Calculated properties

1. lanthanum lutetium oxide (No. 156): HSE06@PBE computed minimum vertical band gap 6.300 eV [experiment: LaLuO3 (perovskite, Pnma): optical gap = 5.6 eV]